Calculated properties

Formula & Space group & Case & Theory & Remark & Result \\
\hline
alpha-Al2O3 & R-3c, no. 167 & hydrogen–lanthanum defect pair (H_i–La_Al), charge 0, spin 1/2, about C1 symmetry, nucleus: Al with 6 O at 1.86 to 1.98 Å and 1 H at 1.90 Å, 1.9 Å from the atom with the most spin & r²SCAN on HSE06 geometries & this charge is never the stable one & e²qQ/h of ²⁷Al 2.15 MHz; local spin population from Voronoi analysis 0.002 electrons \\
wurtzite AlN & P6_3mc, no. 186 & tin on the aluminum site, charge 0, spin 1/2, about Cs symmetry, nucleus: Al with 4 N at 1.88 to 1.89 Å, 3.06 Å from the atom with the most spin, mean of 2 alike & HSE06 & this charge is never the stable one & e²qQ/h of ²⁷Al -2.11 MHz; η 0.68; local spin population from Voronoi analysis 0.002 electrons; s contribution to the site's PAW-sphere spin magnetisation -0.001 electrons; local p-channel spin population (PAW-sphere projection) -0.001 electrons \\